DFT results

At the r²SCAN level, a Ti vacancy in a stack of monoclinic ZrO2(010) between TiN(001) electrodes with 5.5 more O per nm² (electrode site coordinated to 6 N, 4.3 Å in from interface 1, density per area 9.2×10¹³ cm⁻²) (remark: one site in one model) shows a shortest distance across the vacancy, N-N of 3.00 angstrom.